DFT results

OFR2 predicts that hexagonal Zr3CN2 in P-6m2 has a density of states within about 0.4 eV of the Fermi level of 0.263 states/eV per atom.

optB88-vdW predicts that a substitutional platinum impurity at the cobalt site in hexagonal Zr2Co3Al in P6_3/mmc (x_Pt = 16.7%) (remark: doubtful: the average over energy may be far from the value at the Fermi level itself, and can even change the other way) has a density of states within about 0.4 eV of the Fermi level of 0.957 states/eV per atom.

hybrid DFT (HSE06) gives Rh substituting for Si in CsCl-type RuSi in Pm-3m (1 in 16) a density of states within about 0.4 eV of the Fermi level of 0.145 states/eV per atom.

HSEsol gives Au5Ag4In6 in Cm a density of states within about 0.4 eV of the Fermi level of 0.310 states/eV per atom.